Simulation summary

| Formula | Case | Method | Remark | Result |
|---|---|---|---|---|
| HfGe on top of InAlAs₂(110) | - | r2SCAN with HSE06 band edges | this method failed its lab check | n-type Schottky barrier 0.27 eV; p-type Schottky barrier 1.09 eV |
| Fm3̄m HoS(100)/Pbam Bi₂Al₄O₉(010) | - | r2SCAN+rVV10 | - | shortest nearest-neighbour distance across the interface 2.01 Å; interface dipole (ID) -0.66 eV |
| I4̄2d CuGaS₂(101)/Fm3̄m SrF₂(110) | - | r2SCAN+rVV10 | - | interfacial work of separation 0.61 J/m^2; shortest nearest-neighbour distance across the interface 1.84 Å; interface dipole (ID) 1.82 eV |
| Ir(111)/ZrO₂(1̄11) (baddeleyite structure) stack | - | r2SCAN+rVV10 | this method failed a lab check: a work of adhesion's change between two substrates | interfacial work of separation 1.45 J/m^2; Wad (capped at 2γ_metal) 1.45 J/m^2; angle of contact 120 ° |
| Fm-3m Cu(100) on Pmc21 ScAlN2(010) [wurtzite (10-10)] | - | r2SCAN+rVV10 | - | shortest nearest-neighbour distance across the interface 2.00 Å; interface dipole (ID) 2.08 eV |
| TaS2 on Si(110) | - | r2SCAN with HSE06 band edges | this method failed its lab check | n-type Schottky barrier 0.04 eV; p-type Schottky barrier 1.08 eV |
| F4̄3m BeS(100)/P4₂/nmc Zn₃P₂(001) | - | r2SCAN+rVV10 | - | interfacial work of separation 1.02 J/m^2; shortest nearest-neighbour distance across the interface 2.04 Å; interface dipole (ID) 1.63 eV |
| Gd₃Si₅ on top of Si(001), with Ge segregation | - | r2SCAN with HSE06 band edges | this method failed its lab check; 4f levels left out | n-type Schottky barrier 0.31 eV; p-type Schottky barrier 0.81 eV |
| Pd₂Si on top of SiGe(110) | - | r2SCAN with HSE06 band edges | - | n-type Schottky barrier 0.76 eV; p-type Schottky barrier 0.27 eV |
| In₀.₀₆₂₅Al₀.₈₁₂₅Ga₀.₁₂₅N–Ga₀.₀₆₂₅Al₀.₉₃₇₅N heterointerface (substrate: AlN(0001)) | - | HSE06 with spin–orbit coupling | - | CBM of Ga0.0625Al0.9375N relative to In0.0625Al0.8125Ga0.125N 0.520 eV; calculated band gap of In₀.₀₆₂₅Al₀.₈₁₂₅Ga₀.₁₂₅N 4.742 eV; calculated band gap of Ga0.0625Al0.9375N 5.474 eV |
| type-A NiSi₂(111)/Si(111) interface with Sb substituted for Si | 1.95×10¹⁴ cm⁻² | HSE06 | a nearly equal site gives another shift; a lone dopant may differ; an idealized interface; the same calculation in r2SCAN failed its lab check | dopant segregation energy (interface minus Si bulk) -0.71 eV; energy to transfer the dopant from the NiSi₂ interior to the interface -1.31 eV; partitioning energy (bulk NiSi₂ minus bulk Si) 0.60 eV; n-SBH shift relative to the undoped interface -0.31 eV |
| Fm3̄m Pb(110) deposited on Fm3̄m CoO(100) | - | r2SCAN+rVV10 with HSE06 band edges | this method failed a lab check: a barrier's change between two metals on one substrate | n-type Schottky barrier 2.04 eV; p-type Schottky barrier 1.57 eV |
| P42/mnm MgF2(110) on I-4 ZnIn2Te4(100) | - | r2SCAN+rVV10 with HSE06 band edges | - | VBM of MgF₂ relative to ZnIn₂Te₄ -5.47 eV; CBM of MgF₂ relative to ZnIn₂Te₄ 2.72 eV |
| P63/mmc InSe(0001) on Pnma SrV2O6(001) | - | r2SCAN+rVV10 with HSE06 band edges | - | VBM of InSe relative to SrV₂O₆ 2.57 eV; CBM of InSe relative to SrV₂O₆ -0.51 eV |
| Pnma TiB(001)/Pm3̄m SrTiO₃(100) | - | r2SCAN+rVV10 | this method failed a lab check: work of separation | interfacial work of separation 2.83 J/m^2 |
| InTa/a-ZrO₂ stack | - | r2SCAN | a learned potential made the glass; this method failed a lab check: effective work function on HfO₂ | effective work function 4.008 eV |